4H-SiC [P63mc], Cr on C's site, on the 2a site with 4 Si neighbours at a mean 1.89 Å by hybrid DFT (HSE06) (remark: less sure for a partly filled d or f shell; the host's gap may be too narrow; this method missed its lab check) => transition level above valence band (+2/+1) 0.67 eV, transition level below conduction band (+2/+1) 2.47 eV, transition level above valence band (+1/0) 2.18 eV, transition level below conduction band (+1/0) 0.96 eV, transition level above valence band (0/-1) 2.89 eV, transition level below conduction band (0/-1) 0.25 eV; vs measured: SiC (4H, P63mc): defect level below the conduction band = 0.74 eV (for Cr, donor, deeper level), defect level below the conduction band = 0.18 eV (for Cr, donor), defect level below the conduction band = 0.74 eV (for Cr, acceptor), defect level below the conduction band = 0.18 eV (for Cr, acceptor, cubic site, DLTS and radiotracer)